{"compound": "ThNbO₄F", "space_group": "Pnma", "method": "r2SCAN", "net magnetic moment μ [μ_B/atom]": 0.0}
{"compound": "RbNbO₃", "space_group": "P4mm", "method": "r2SCAN", "rigidity modulus [GPa]": 32, "elastic modulus [GPa]": 83}
{"compound": "MnO", "space_group": "P3", "method": "r²SCAN+U", "largest local moment [μ_B]": 4.06, "magnetisation μ0M [T]": 0.00, "energy by which FM order is favored over the best competing order [meV per magnetic atom]": -152, "lab value": "MnO (Fm-3m): ordered moment 5 μB (for Mn, neutron diffraction)"}
{"compound": "Nb₂V₂IrAl", "space_group": "Cmcm", "method": "r2SCAN", "formation energy from the elements [eV per atom]": -0.5}
{"compound": "CeSi₂", "space_group": "P6/mmm", "method": "r2SCAN", "largest local moment [μ_B]": 0.73, "magnetisation μ0M [T]": 0.00, "absolute spin polarisation at the Fermi level [%]": 0.0, "energy by which FM order is favored over the best competing order [meV per magnetic atom]": -22}
{"compound": "CNSeI", "space_group": "Pnma", "method": "r²SCAN+D4", "formation energy from the elements [eV per atom]": 0.5}
{"compound": "CsCrF3", "space_group": "P4/mmm", "method": "HSE06", "decrease in HSE06 Eg on switching to the FM configuration [eV]": 1.06, "FM-state bandgap (HSE06) [eV]": 2.24}
{"compound": "CaZrCoSi", "space_group": "P4/nmm", "method": "r2SCAN", "remark": "metallic, and in good metals electrons carry most of the heat", "average sound velocity vm [km/s]": 3.23, "maximum sound velocity over all directions [km/s]": 5.80, "slowest speed of sound in any crystal direction [km/s]": 2.54, "characteristic acoustic impedance of the polycrystalline material [MRayl]": 20.0, "amorphous limit of the lattice thermal conductivity at 300 K from the Cahill model [W/(m K)]": 0.71}
{"compound": "CrTiTaO₆", "space_group": "P4₂nm", "method": "r²SCAN+U", "formation energy from the elements [eV per atom]": -3.0}
{"compound": "LuAG (Lu₃Al₅O₁₂)", "method": "HSE06", "formation energy from the elements [eV per atom]": -3.4}
{"compound": "CeU₂O₆", "space_group": "P1̄", "method": "r²SCAN+U", "remark": "the magnetic order is undecided", "net magnetic moment μ [μ_B/atom]": 0.0}
{"compound": "NiInCl₃", "space_group": "I4/mcm", "system": "transition: Néel", "method": "r²SCAN+U+rVV10 fit to orders, mean field", "T_N^MF (total-energy mapping) [K]": 523}